Simulation summary

1. Y3Co8 (Im-3m): r²SCAN states at the Fermi level 0.51 per eV per atom
2. C15 ThOs2: r²SCAN states at the Fermi level 0.77 per eV per atom